Simulation summary

Q: What does r2SCAN give for SmRuC2 (Cmcm)?
A: The mass density is 8.50 g/cc, the energy relative to competing phases is 16 meV/atom and the N(E$_F$) is 0.49 per eV per atom.